Computed values

A two-dimensional (2D) nanosheet of monoclinic TaTi2Se6 in C2/m, No. 12 (1 layer) was studied in rVV10, where its vacuum work function equals 5.15 eV.